Simulation summary

When lanthanum cuprate (La2CuO4) (Cmce, #64) is calculated with r2SCAN, the density of states within about 0.4 eV of the Fermi energy is 0.142 states/eV per atom. We ran r2SCAN+rVV10 on G-phase MnAl12 and found that its density of states within about 0.4 eV of the Fermi energy is 0.264 states/eV per atom.